Simulation summary

When La3SnO (Pm-3m) is calculated with the Boltzmann equation for a metal (r²SCAN, scaled by Ziman's formula, with PBEsol's spin-orbit correction), the phonon-limited resistivity at 77 K from the Ziman formula (r2SCAN, including any spin-orbit correction) is 8.70 μΩ·cm. When Lu4SiAsSe2 (#119) (spin-orbit: if heavy) is calculated with the Boltzmann equation for a metal (r²SCAN, scaled by Ziman's formula, with PBEsol's spin-orbit correction), the phonon-limited resistivity at 77 K from the Ziman formula (r2SCAN, including any spin-orbit correction) is 3.04 μΩ·cm.